First-principles data

When CdGaSbS (R3m) (-2.4% biaxial strain in the (11-20) plane, other dimensions held) is calculated with HSE03, the calculated lowest direct bandgap is 0.773 eV.
When wurtzite MgSe (P63mc) (+2.25% uniaxial strain along [1-100], other dimensions held) is calculated with ωB97X, the calculated lowest direct bandgap is 7.850 eV. In the lab, unstrained MgSe (zincblende, F-43m) shows a band gap of 4.0 eV.